First-principles data

We ran r2SCAN+rVV10 on rhombohedral AgAsSe2 (R-3m, no. 166) and found that its highest plasma frequency of any direction is 0.37 eV.

When cubic AgAuCd2 (Fm-3m, no. 225) is calculated with r2SCAN, the magnetic moment is 0.00 μB/atom.

When rhombohedral Se3Th2 (R-3m, no. 166) is calculated with r2SCAN+rVV10, the spin polarisation of the current, negative for the minority spin is 0.00 %, the root-mean-square Fermi velocity is 4.28 10⁵ m/s, the lowest plasma frequency of any direction is 0.54 eV, the resistivity times mean free path is 31.3 10⁻¹⁶ Ω m², the resistivity times mean free path, along the best axis is 21.3 10⁻¹⁶ Ω m² and the resistivity times mean free path, along the worst axis is 484.3 10⁻¹⁶ Ω m².

We ran Boltzmann equation in the hybrid HSE06 on CaNb2O4 (Pbcm) and found that its share of the lattice thermal conductivity that is tunnelling between modes at 300 K by the Boltzmann equation in HSE06 is 1.43 %, its ratio of the best direction's lattice thermal conductivity to the worst's at 300 K by the Boltzmann equation in HSE06 is 3.19, its lattice thermal conductivity in its worst direction at 300 K by the Boltzmann equation in HSE06 is 11.31 W/(m K), its mean width of the phonons, as a share of their frequency, in HSE06 at 300 K is 0.5 % and its mean lattice thermal conductivity in HSE06 at 300 K is 26.48 W/(m K).

When orthorhombic AsCuTe (Pnma, no. 62) is calculated with r2SCAN+rVV10, the width of the hyperbolic range of photon energy is 0.00 eV, the chroma C* is 1, the lightness L* is 69, the redness a* is 1, the yellowness b* is 0.2 and the least plasma energy over polarisations is 1.76 eV.

We ran r2SCAN+rVV10, with independent particles on CuPt-ordered In2SbAs (R3m) and found that its film's extinction coefficient k at 193 nm is 2.23, its film's refractive index n at 193 nm is 0.93 and its thickness for an optical density of 3 at 193 nm is 51 nm.

When cubic CoMn (Pm-3m, no. 221) is calculated with r2SCAN, with independent particles, the film's extinction coefficient k at 365 nm is 3.73 and the film's refractive index n at 365 nm is 2.95.

We ran r2SCAN on the (0001) surface of HfMn6Ge6 (P6/mmm) and found that its work function is 5.06 eV.

When rhombohedral Gd6O12Te (R-3, no. 148) is calculated with r2SCAN, the density is 7.78 g/cm³, the energy above competing phases is -42 meV/atom and the cohesive energy is 6.47 eV/atom.

We ran r2SCAN+rVV10 on trigonal Ac3Se2Sn (P-3m1, no. 164) and found that its formation energy is -1.73 eV/atom.

We ran G0W0 with spin-orbit coupling on monoclinic Br5Hg2Rb (P2_1/m, no. 11) and found that its computed band gap is 3.87 eV.

We ran r2SCAN on wurtz-stannite Cu2MgS4Si and found that its electronic permittivity is 6.02, its lowest optical vibration at Γ is 62 cm⁻¹, its highest vibration at Γ, with the longitudinal shift is 547 cm⁻¹ and its mean frequency of the polar vibrations is 310 cm⁻¹.